Calculated properties

We ran GGA-PBEsol on a (100)-oriented surface of MnNi<sub>5</sub> in Cmmm, No. 65 (3.5 Å thick layer) and found that its theoretical electronic band gap is 0.00 eV.
We ran r²SCAN on ordered Ga<sub>0.5</sub>Al<sub>0.5</sub>Sb in I-42d, No. 122 and found that its CBM effective mass is 0.16 m₀.
When the (110) surface of Mn3Fe3Ni4 in P4/mmm (5.2 Å film) is calculated with GGA-PBEsol, the average nearest-neighbor distance is 2.420 Å, the slab thickness between the outermost nuclei is 4.147 Å and the closest atom–atom distance is 2.341 Å.
When Li3Ba3SbBi2 in P-62m is calculated with r²SCAN, the atomic volume is 33.9 Å^3/atom.
When a (010)-oriented surface of Ta<sub>5</sub>Sn in Cmmm, No. 65 (6.8 Å thick layer) is calculated with MS-B86bl, the work function Φ is 4.89 eV.
When a (100)-oriented surface of V<sub>5</sub>Sn in Cmmm, No. 65 (6.5 Å thick layer) is calculated with LDA, the work function Φ is 5.18 eV.
We ran r2SCAN+rVV10 on a neutral missing O atom (V<sub>O</sub>) (site 1 of 3) in FeSO<sub>4</sub> in Pmn2<sub>1</sub>, No. 31 (vs. pure elements, 24 atoms/cell) (remark: not the ground state; doubtful: it includes the strain energy of another functional's geometry) and found that its formation energy E<sub>f</sub> is 2.83 eV.
When Ru on the Co site (Ru<sub>Co</sub>) in RhCoAl<sub>2</sub> in Fm-3m, No. 225 (on 1 of 8 sublattice sites) is calculated with MACE-MPA-0 (machine-learned potential), the ΔE<sub>sub</sub> is -0.37 eV.
We ran r2SCAN+D3(BJ)-ATM on As substituting for N (site 2 of 2) in Hf8CN4 in R-3m (1 in 8) and found that its N(E) within ~0.4 eV of E<sub>F</sub> is 0.414 states/eV per atom.
When Pd7Cu4In in P-1 is calculated with r2SCAN+rVV10 (remark: doubtful: the average over energy may be far from the value at the Fermi level itself, and can even change the other way), the N(E) within ~0.4 eV of E<sub>F</sub> is 0.524 states/eV per atom.
We ran r²SCAN on Cr on the B site (Cr<sub>B</sub>) in chalcopyrite CuBSe<sub>2</sub> in I-42d, No. 122 (on 1 of 10 sublattice sites) and found that its net μ<sub>spin</sub> per cell is 3 μ_B and its highest spin moment of any atom is 3.152 μ_B.
When Se on the O site (Se<sub>O</sub>) (site 1 of 3) in Ba<sub>2</sub>Lu<sub>2</sub>O<sub>5</sub> in Ima2, No. 46 (on 1 of 20 sublattice sites) is calculated with HSE, the lattice parameter along the a axis is 16.94 Å, the b lattice parameter is 6.313 Å, the cell length c is 6.202 Å, the average nearest-neighbor distance at the 2-coordinate dopant site is 2.603 Å and the relative change in volume per atom is 3.150 %.
When a neutral P vacancy (next to 3 B) in InB4P5 in Cm (30-atom cell) is calculated with GGA-PBEsol, the N(E) within ~0.4 eV of E<sub>F</sub> is 0.128 states/eV per atom.
When neutral Ir on the Al site (Ir<sub>Al</sub>) in Zr<sub>2</sub>Ir<sub>2</sub>NiCuAl<sub>2</sub> in P-4m2, No. 115 (supercell of 32 atoms) is calculated with GGA-PBEsol, the N(E) within ~0.4 eV of E<sub>F</sub> is 0.585 states/eV per atom.
We ran HSE on Hf2TaSi2 in P4/mbm (remark: doubtful: it includes the strain energy of another functional's geometry) and found that its ΔE<sub>f</sub> is -0.88 eV per atom.
When the (001) surface of NiAu2CuSn2 in Immm (12.7 Å film) is calculated with r²SCAN, the theoretical electronic band gap is 0.00 eV.